Al2O3/Al0.25Ga0.75N(0001) interface with a nearby aluminum vacancy, 3.4 Å into the Al0.25Ga0.75N from interface 1, the Ga face, (0001), of Al0.25Ga0.75N against Al2O3, at a site bonded to 4 N by HSE06 (remark: one site in one model; this method missed its lab check) -> A_iso(14N) of the atom with the highest spin population, q = -2 38.2 MHz
rutile SnO2 in P42/mnm, Cu on Sn's site, charge 0, spin 3/2, about C2v symmetry, nucleus: Sn with 6 O at 2.02 to 2.22 Å, 3.92 Å from the atom with the most spin, mean of 2 alike by HSE06 (remark: the ground state is unsure; the isotropic part lacks core polarization) -> smallest-magnitude principal value of the ¹¹⁹Sn hyperfine tensor 39.1 MHz, intermediate-magnitude principal value of the ¹¹⁹Sn hyperfine tensor 40.8 MHz, A(¹¹⁹Sn) principal value (largest in magnitude) 44.7 MHz